First-principles data

When NaBeBi (No. 129) is calculated with MS2, the directionally averaged hole effective mass (harmonic mean) is 0.118 m₀. We ran DFT (r2SCAN) on In2Si2O7 (C2/m) (-1.5% biaxial strain in the (010) plane) (remark: doubtful) and found that its directionally averaged hole effective mass (harmonic mean) is 2.279 m₀. When rock-salt SrO (under biaxial strain of +3% in the (110) plane, other dimensions fixed) is calculated with DFT (PBEsol), the directionally averaged hole effective mass (harmonic mean) is 0.908 m₀, the ΔE vs. the undeformed cell is 19.84 meV/atom and the mean biaxial stress (tension positive) is 5.912 GPa. When hexagonal delafossite YCuO2 (-1.5% (0001) biaxial strain) is calculated with DFT (r2SCAN) (remark: doubtful), the directionally averaged hole effective mass (harmonic mean) is 4.639 m₀. When CaBi2SiO6 (R3) is calculated with SCAN, the directionally averaged hole effective mass (harmonic mean) is 1.966 m₀. When TiGeO4 (I-4) (-0.75% biaxial strain in the (001) plane) is calculated with DFT (PBEsol) (remark: doubtful), the directionally averaged hole effective mass (harmonic mean) is 3.239 m₀. When C18H14O2Se2 (P-1) is calculated with AK13 (remark: doubtful), the directionally averaged hole effective mass (harmonic mean) is 2.501 m₀. When N (No. 71) (4.5 GPa) is calculated with DFT-LDA, the directionally averaged hole effective mass (harmonic mean) is 2.804 m₀. When CS2 (P42/mnm) is calculated with r²SCAN+rVV10 (remark: doubtful), the directionally averaged hole effective mass (harmonic mean) is 1.147 m₀. We ran DFT (r2SCAN) on half-Heusler TiPtGe (No. 216) (uniaxial strain ε = +0.75% along [110]) and found that its directionally averaged hole effective mass (harmonic mean) is 0.624 m₀, its ΔE vs. the undeformed cell is 0.576 meV/atom and its tension-positive uniaxial stress is 1.410 GPa. When Li4IrO4 (No. 87) is calculated with BEEF-vdW (remark: not the ground state; doubtful), the directionally averaged hole effective mass (harmonic mean) is 0.902 m₀. We ran optB88-vdW on Y2Zr2S7 (No. 12) and found that its directionally averaged hole effective mass (harmonic mean) is 0.670 m₀. When Ti3Pt3GeSi2 (No. 44) is calculated with DFT (PBEsol), the directionally averaged hole effective mass (harmonic mean) is 0.720 m₀ and the median of the optical transition energies is 2.970 eV. We ran DFT (r2SCAN) on MgCd7SeTe7 (Pmm2) and found that its directionally averaged hole effective mass (harmonic mean) is 0.256 m₀. When LiYNiSn (No. 216) is calculated with PBEsol+SOC, the directionally averaged hole effective mass (harmonic mean) is 0.317 m₀. When Rb2CaMgAs2 (P-4m2) is calculated with hybrid DFT (HSE06) (remark: doubtful), the directionally averaged hole effective mass (harmonic mean) is 1.567 m₀. We ran GLLB-SC on BeCN2 (I-42d) (-0.75% biaxial strain in the (001) plane) (remark: doubtful: the differences between the cells may be largely numerical noise or rounding) and found that its directionally averaged hole effective mass (harmonic mean) is 1.382 m₀. We ran mTASK on Rb2SiH6 (Fm-3m) and found that its directionally averaged hole effective mass (harmonic mean) is 2.605 m₀. We ran PBEsol+D3 on Ga2AlPAs2 (No. 156) and found that its directionally averaged hole effective mass (harmonic mean) is 0.163 m₀. When RaAg2SiS4 (No. 23) (+2.4% shear deformation between [010] and [001]) is calculated with DFT (PBEsol), the directionally averaged hole effective mass (harmonic mean) is 0.417 m₀, the ΔE vs. the undeformed cell is 0.503 meV/atom and the τ is 0.291 GPa. We ran DFT (PBEsol) on wurtzite GaP (No. 186) (+1.5% shear deformation between [1-100] and [0001]) and found that its directionally averaged hole effective mass (harmonic mean) is 0.257 m₀, its ΔE vs. the undeformed cell is 0.595 meV/atom and its τ is 0.640 GPa. Measurements on unstrained GaP (F-43m) find a hole mass of 0.5 m_e (298 K). When C18H12N4 (No. 2) is calculated with r²SCAN+D3(BJ) (remark: doubtful), the directionally averaged hole effective mass (harmonic mean) is 0.780 m₀. When Sr2CaNP (No. 74) (in the Sr2CaNAs lattice) is calculated with DFT (r2SCAN), the directionally averaged hole effective mass (harmonic mean) is 0.383 m₀. We ran HSE06+D3 on C4Br4S3 (P-1) (remark: doubtful) and found that its directionally averaged hole effective mass (harmonic mean) is 3.398 m₀. We ran rVV10 on C6H8Cl2N2Pt (P2/c) (remark: doubtful) and found that its directionally averaged hole effective mass (harmonic mean) is 0.681 m₀. We ran r²SCAN+D3(BJ) on C4H4I2ZnN2 (No. 74) (1.5 GPa) and found that its directionally averaged hole effective mass (harmonic mean) is 0.580 m₀. When a sheet of Ge4Se3Te is calculated with DFT (PBEsol), the directionally averaged hole effective mass (harmonic mean) is 0.111 m₀. When Rb2Li4UO6 (No. 164) is calculated with GAM (remark: doubtful), the directionally averaged hole effective mass (harmonic mean) is 2.191 m₀. When Cd2HgZnS4 (No. 6) (-3% (001) biaxial strain) is calculated with DFT (PBEsol), the directionally averaged hole effective mass (harmonic mean) is 0.262 m₀, the ΔE vs. the undeformed cell is 12.23 meV/atom and the mean biaxial stress (tension positive) is -2.652 GPa. We ran r²SCAN+rVV10 on wurtzite MgTe (P63mc) (+1.8% shear strain between [1-100] and [11-20]) and found that its directionally averaged hole effective mass (harmonic mean) is 0.500 m₀, its ΔE vs. the undeformed cell is 0.420 meV/atom and its τ is 0.224 GPa. When Ag2AsOF5 (No. 44) is calculated with PBEsol+D3 (remark: doubtful), the directionally averaged hole effective mass (harmonic mean) is 8.603 m₀. When CO2 (No. 60) (4.5 GPa) is calculated with TASK (remark: doubtful), the directionally averaged hole effective mass (harmonic mean) is 2.505 m₀.